Task: estimate the r2SCAN meta-GGA result for In2Si (P2_1/m).
Answer: E_form 0.03 eV atom⁻¹

Q: What does r²SCAN+U give for MgMo2O4 (P2/m)?
A: The E_form is -2.10 eV atom⁻¹.